Experiment gives Mg3N2 (anti-bixbyite, Ia-3) a band gap of 2.8 eV. According to HSE06 hybrid DFT, anti-B-sesquioxide-type Mg₃N₂ has a computed band gap of 2.7 eV. At the HSE06 hybrid DFT level, Rb₂RuCl₂F₄ (#12) shows a computed band gap of 2.2 eV. According to HSE06 hybrid DFT, Pb₂ZnNiO₆ (#146) has a computed band gap of 0.8 eV. According to HSE06 hybrid DFT, LaRhIrO6 (P-31c) has a computed band gap of 1.0 eV.